First-principles data

a-InGaZnO4 cooled at a rate of 3 × 10¹² K/s, In atom (neighbours O at 2.07, 2.10, 2.15, 2.19, 2.32 and 2.39 Å; nearest metal In at 3.20 Å; 3.29 Å from the defect) at interstitial H (charge 0; as H on metal; nearest metals Zn at 1.7 Å, Zn at 1.7 Å, Ga at 2.8 Å, In at 3.1 Å and In at 3.2 Å) by LAK on r2SCAN geometries (remark: a learned potential made the glass; the structure isn't a minimum in HSE06; this form is never the stable one in HSE06) => atomic s spin population ρs in the PAW sphere -0.002 electrons, p component of the local spin magnetization in the PAW sphere -0.002 electrons, d-orbital spin population in the atom's PAW sphere 0.001 electrons